Simulation summary

r2SCAN-D4/SMD//B3LYP-D4 predicts that the reaction of Si(NH2)F2-N(SiH3)2 (cluster model of silicon nitride) with HO2⁻ in water that cleaves the Si-N bond of the cluster while leaving the O-O bond of HO2⁻ intact (with 3 extra explicit water molecules and 1 M etchant, via an associative route) (remark: this method missed its lab check) has a Gibbs energy change from the isolated reactants to the fifth transition state (H transfer) at 25 °C of -28.2 kJ/mol, a Gibbs free energy at 25 °C of adduct intermediate Int5 referenced to the infinitely separated reactants of -26.5 kJ/mol, a Gibbs free energy of TS6 (Si-N bond cleavage) relative to the separated reactants at 25 °C of -15.0 kJ/mol and a G(product complex) − G(separated reactants) at 25 °C of -78.9 kJ/mol.
ωB97M-V/SMD//B3LYP-D4 predicts that Ge(OH)F2-OSiH3 + H2O (aqueous Ge–O cleavage, SiGe oxide cluster model) (associative pathway in pure water, 3 extra explicit H2O) (remark: this method missed its lab check) has a ΔG of TS5 (Ge–O cleavage) vs. separated reactants at 25 °C of 11.9 kJ/mol and a G(product complex) − G(separated reactants) at 25 °C of 1.8 kJ/mol.